When a titanium-for-hafnium substitution adjacent to a carbon-for-oxygen substitution in baddeleyite-type hafnium(IV) oxide is calculated with HSE06 (remark: some electrons of C_O–Ti_Hf(-3) may be the host's own), the pair binding energy for C_O²⁻ + Ti_Hf⁻ → (C_O-Ti_Hf)³⁻ (positive if bound) is -0.57 eV.